DFT results

WTi3Se5S3 [P3m1]
functional: DFT (PBE)
mean density of states in a window of roughly ±0.4 eV centred on E_F: 0.346 states/eV per atom

cubic Sc4C3N [Pm-3m], neutral C_i, 32-atom cell
functional: DFT (PBE)
mean density of states in a window of roughly ±0.4 eV centred on E_F: 0.502 states/eV per atom

rhombohedral ZnSiSb2 [R3m]
functional: r2SCAN+SOC
mean density of states in a window of roughly ±0.4 eV centred on E_F: 0.190 states/eV per atom

rhombohedral Si4Ge3C [R3m], Co_Si (site 2 of 2), under +3% of biaxial strain in the (111) plane, 1 in 16
functional: DFT (PBEsol)
mean density of states in a window of roughly ±0.4 eV centred on E_F: 0.212 states/eV per atom

monoclinic ordered Sr0.5Ca0.5Si2 [P2/c]
functional: DFT (PBE)
remark: doubtful
mean density of states in a window of roughly ±0.4 eV centred on E_F: 0.281 states/eV per atom

W2Mo [Fmmm]
functional: DFT (PBEsol)
mean density of states in a window of roughly ±0.4 eV centred on E_F: 0.534 states/eV per atom

CuPt-ordered InAs0.5Sb0.5 [R3m]
functional: DFT (PBE)
mean density of states in a window of roughly ±0.4 eV centred on E_F: 0.066 states/eV per atom

orthorhombic W2MoGe2Si4 [Fmm2]
functional: DFT (r2SCAN)
mean density of states in a window of roughly ±0.4 eV centred on E_F: 0.127 states/eV per atom

rhombohedral ordered Ga0.125Al0.875 [R-3m]
functional: DFT (PBEsol)
mean density of states in a window of roughly ±0.4 eV centred on E_F: 0.378 states/eV per atom

hexagonal rhenium(VI) oxide [P6322], Ta_Re, under +1.5% of biaxial strain in the (0001) plane, 1 in 6
functional: DFT (PBEsol)
mean density of states in a window of roughly ±0.4 eV centred on E_F: 0.251 states/eV per atom

orthorhombic ordered Ta0.5Nb0.5N [Pmma], neutral N_i, 32-atom cell
functional: DFT (r2SCAN)
mean density of states in a window of roughly ±0.4 eV centred on E_F: 0.217 states/eV per atom

InBAs2 [P-4m2]
functional: revPBE
mean density of states in a window of roughly ±0.4 eV centred on E_F: 0.086 states/eV per atom

hexagonal NbW2MoSe8 [P-6m2], neutral Se_W, 36-atom cell
functional: rev-vdW-DF2
mean density of states in a window of roughly ±0.4 eV centred on E_F: 0.321 states/eV per atom

ordered Sn0.5Si0.5S0.5Te1.5, two-dimensional (2D) nanosheet
functional: DFT (PBE)
mean density of states in a window of roughly ±0.4 eV centred on E_F: 0.373 states/eV per atom

trigonal ZrTa5C6 [P-3m1], Sc_Ta (site 3 of 3), 6.67% Sc
functional: DFT (r2SCAN)
mean density of states in a window of roughly ±0.4 eV centred on E_F: 0.274 states/eV per atom

Ti3Co3Ge2Si [P3], neutral Ge vacancy (next to 3 Co and 6 Ti), 27-atom cell
functional: r2SCAN+rVV10
mean density of states in a window of roughly ±0.4 eV centred on E_F: 0.607 states/eV per atom

cubic Si7C [P-43m], neutral H_i, 32-atom cell
functional: GFN1-xTB (tight binding)
mean density of states in a window of roughly ±0.4 eV centred on E_F: 0.211 states/eV per atom

orthorhombic MoPt2Si3 [Pmc21], Sb_Si (next to 1 Mo, 5 Pt and 2 Si), 1 in 12
functional: r2SCAN+SOC
mean density of states in a window of roughly ±0.4 eV centred on E_F: 0.223 states/eV per atom

rock-salt NbC [Fm-3m]
functional: DFT (r2SCAN)
mean density of states in a window of roughly ±0.4 eV centred on E_F: 0.354 states/eV per atom

Ir2PdNiSi4 [Pm]
functional: PW91
mean density of states in a window of roughly ±0.4 eV centred on E_F: 0.260 states/eV per atom

hexagonal tantalum(III) nitride [P-6m2], Hf_Ta, under -2.4% of biaxial strain in the (0001) plane, 12.5% Hf
functional: DFT (PBEsol)
mean density of states in a window of roughly ±0.4 eV centred on E_F: 0.213 states/eV per atom

tetragonal PtNiGe [I-4m2]
functional: DFT (PBEsol)
mean density of states in a window of roughly ±0.4 eV centred on E_F: 0.375 states/eV per atom

LaZn2AlAs [P4/nmm], Cd substituting for Zn (4-fold site), 25% Cd
functional: PBE+D4
mean density of states in a window of roughly ±0.4 eV centred on E_F: 0.334 states/eV per atom

orthorhombic ordered Hf1.5Zr1.5CN2 [Amm2]
functional: DFT (PBEsol)
remark: doubtful
mean density of states in a window of roughly ±0.4 eV centred on E_F: 0.243 states/eV per atom